Calculated properties

Compound & System & Theory & Remark & log10 equilibrium constant (25 °C) \\
\hline
the aqueous equilibrium [NbO(C3H2O4)(OH)(H2O)2] + C3H4O4 ⇌ [NbO(C3H2O4)(C3H3O4)(H2O)2] + H2O & ligand, in any protonation state: malonate & PBE0-D3(BJ)/SMD//B3LYP-D4 with 12 explicit outer waters & not checked against measurements, and ωB97M-V/SMD's mean absolute error on binding constants is 2.5 log units & -1.3 \\
the aqueous equilibrium [WO3(OH)]⁻ + C4H6O5 ⇌ [WO2(C4H4O5)(OH)]⁻ + H2O & ligand, in any protonation state: L-malate & r2SCAN-D4/SMD//B3LYP-D4 with no outer waters & not checked against measurements, and ωB97M-V/SMD's mean absolute error on binding constants is 9.3 log units & 8.1 \\